gas-phase ligand exchange Ti(N(CH3)2)2Cl2 + SiH2Cl2 → Ti(N(CH3)2)Cl3 + SiH2ClN(CH3)2 by ωB97X-D3(BJ) → internuclear separation of the reacting Ti–N bond in the first reactant 1.84 angstrom, first-reactant Mayer bond order for the Ti–N bond that undergoes reaction 1.15, Ti Hirshfeld charge (first reactant) 0.45 e, length of the silicon–chlorine bond that reacts in the second reactant 2.04 angstrom, Mayer bond order of the reacting Si-Cl bond in the second reactant 1.18, Hirshfeld partial charge on the Si atom of the second reactant 0.35 e
amorphous Ga-Zn-O with Ga:Zn = 2:1, O atom (bonded to 2 Ga and 1 Zn; 3.79 Å from the defect) at interstitial H (charge -1; as a hydroxyl; nearest metals Ga at 2.4 Å, Ga at 2.6 Å, Ga at 2.9 Å, Zn at 3.0 Å and Ga at 3.1 Å) by LAK on r2SCAN geometries (remark: such values missed their lab check; a learned potential made the glass; metals trap two of the electrons) → ¹⁷O NMR quadrupolar coupling parameter C_Q 4.94 MHz
molybdenum mononitride (MoN) in Pnma, No. 62, Pt diffusion by exchange with a vacancy, replacing molybdenum, paired with a molybdenum vacancy, with b < c < a by r2SCAN meta-GGA (remark: not checked against measurements; the perfect host can distort, which makes this less sure; a structure wasn't relaxed in its final electronic state; activation energies built on it missed their lab check) → migration barrier E_m (∥ [010]) 2.88 eV, upper-bound migration barrier for diffusion in the (100) plane 3.26 eV, upper bound on the migration barrier for three-dimensional diffusion 3.36 eV
In diffusion in the fcc Ir matrix, away from grain boundaries by RPBE (remark: the same calculation in r2SCAN missed its lab check) → migration barrier of the In_Ir–V_Ir complex 2.46 eV
clean (10-10) surface of AlN, C atom (bonded to H and 2 C, and to Al of the surface; one of 2 alike) of adsorbed HfCp(NMe2)3 (with a ligand detached from its metal), coverage 0.59 × 10¹⁴ cm⁻² by r2SCAN on r2SCAN+rVV10 geometries (remark: partly dissociated, with a bond stretched by over 18%; at best metastable, as a reacted form is lower) → ground-state Bader charge of C -0.41 e, Bader atomic charge q(C) in the core-hole final state, hole charge counted -1.39 e, increase in the adsorbate's Bader electron population with the core hole (an overestimate of the charge transfer) 0.19
amorphous In-Ga-Zn-O (In:Ga:Zn = 5:1:3), O atom (bonded to 1 Ga and 2 Zn; 2.87 Å from the defect) at interstitial H (charge -1; as a hydroxyl; nearest metals Zn at 2.5 Å, Zn at 2.8 Å, In at 2.8 Å, In at 2.8 Å and Zn at 2.8 Å) by r2SCAN meta-GGA (remark: not checked against measurements; a learned potential made the glass; it may ionize in a larger cell; metals trap two of the electrons, and in HSE06 such forms are almost never as stable as charge +1; includes a lasting rearrangement of the glass; without the cell's charged background, about 0.2 eV higher per unit of positive charge; with the core hole its sign may differ) → initial-state ΔBE(O 1s) vs. the O mean in the defect-free film -0.21 eV, change in the atom's initial-state O 1s binding energy on introducing the defect -0.08 eV
divanadium nitride (V2N) in P-31m, No. 162, Li in solid solution, chemical-potential range limited by precipitation of the pure elements or by vacancies forming spontaneously, without other compounds as competing phases by RPBE on r2SCAN geometries (remark: the same calculation in r2SCAN missed its lab check; this route is in doubt) → activation energy for V-vacancy-mediated diffusion at equilibrium under V-rich conditions, referenced to the most stable site 4.89 eV, equilibrium activation energy for diffusion by the V vacancy mechanism, relative to its most stable site (N-rich limit) 3.62 eV
monoclinic hafnium dioxide, Ba_{Hf}-Ta_{Hf}, charge 0, spin 1/2, about C1 symmetry, nucleus: O with 2 Hf at 2.00 to 2.06 Å, 1 O at 2.04 Å and 1 Ba at 2.45 Å, 2.04 Å from the atom with the most spin by HSE06 hybrid DFT (remark: this charge is never the stable one) → ¹⁷O Fermi contact term -66.1 MHz, ¹⁷O anisotropic HFCC A_aniso (A∥ = A_iso + 2A_aniso) -72.8 MHz, ¹⁷O NQCC -6.31 MHz, asymmetry parameter of the electric-field-gradient (EFG) tensor 0.36, integrated spin magnetization in the atom's Voronoi volume 0.429 electrons, PAW-sphere s spin population of the atom 0.011 electrons
interstitial O near the interface of SiO2 on the polar faces of 4H-SiC, 0.7 Å into the amorphous SiO2 from interface 1, the Si face, (0001), of 4H-SiC against SiO2, bonded to 1 C + 1 Si at charge +2, bonded to 1 Si at charge -2 by HISS (remark: one site in one model; the same calculation in HSE06 missed its lab check) → Fermi level above the 4H-SiC VBM at which charge states +2 and 0 have equal formation energy 0.85 eV
BAs (F-43m) with Ge on 6.25% of the B sites (2.3×10²¹ cm⁻³), periodic array of neutral dopants, at the undoped r2SCAN lattice, no spin-orbit coupling by HSE06 on r2SCAN geometries (remark: this method missed its lab check) → calculated change in E_g with doping (host-like valence edge to host-like conduction edge) -0.206 eV
single interstitial Mo atom in a-La2Si2O7, net charge +1, mean of per-cell minimum-energy sites by r2SCAN meta-GGA (remark: this method missed its lab check; a learned potential made the glass) → separation of the molybdenum atom from its closest neighbor 2.06 angstrom
Cu in Fm-3m, cleavage through a sheet of Sn on Cu sites in the (111) plane, 2.01 Sn per nm² or 1 per 9 primitive cells of the plane, neutral cell, cut between atomic planes 2.06 Å apart by r2SCAN meta-GGA (remark: not checked against measurements) → W_sep(with Sn) − W_sep(pure) per Sn atom for rigid cleavage -1.12 eV, maximum traction under rigid separation 20.0 GPa, relative change in cohesive strength (peak traction) vs. the pure crystal -9.9 %
bare (0001)-oriented ruthenium surface, ordered monolayer of the thiol C18H38S (R-SH → RS* + ½ H2, R = octadecyl), coverage 3.97 molecules nm⁻², 1 per surface cell by optB88-vdW on rev-vdW-DF2 geometries (remark: not checked against measurements) → energy change per molecule on reaction of the gas with the uncoated surface (negative if energy is released) -4.19 eV
bare, unpassivated (101) surface of the anatase polymorph of TiO2, surface O atom (bonded to O and 2 Ti; 1.8 Å below the adsorbate-free surface's top heavy atom; one of 2 alike) beside reacted XeF2 (split into Xe (with no bond to the surface) and 2 × F (on Ti)), coverage 0.86 × 10¹⁴ cm⁻² by r2SCAN+rVV10 (remark: other products may be lower) → bond length d(O-O) 1.50 angstrom, d_min(O–Ti) 2.02 angstrom, longest O-Ti bond distance 2.05 angstrom
V_O near the Al2O3/Si(001) interface, interface 2: lower (001) Si face in contact with Al2O3, site 0.5 Å inside a-Al2O3, coordinated by 1 Al + 1 Si by HSE06 hybrid DFT (remark: one site in one model; one charge is only metastable; includes a wider rearrangement of the stack; this method missed its lab check) → thermodynamic transition level ε(+1/0) relative to the Si valence band maximum -1.05 eV, CTL (+1/0) depth below the Si CBM 2.18 eV, Fermi level above the amorphous Al2O3 VBM at which charge states +1 and 0 have equal formation energy 2.33 eV, trap depth below the conduction band of amorphous Al2O3, +1/0 transition 3.11 eV
Mg-Ti co-doped wurtzite AlN with 8.33% Mg and 8.33% Ti on the cation sites, (0001)-oriented film at +2% epitaxial strain, biaxial, one Al40Mg4Ti4N48 special quasirandom structure, uniform switching through the hexagonal layered (h-BN-type) phase by r2SCAN+rVV10 (remark: not checked against measurements) → ferroelectric switching energy barrier 182.8 meV per formula unit, energy offset of the reversed-polarization state from the starting state, without dopant migration 5.4 meV per formula unit, half of the polarisation reversal 2P_s along the c-axis 118.4 μC/cm2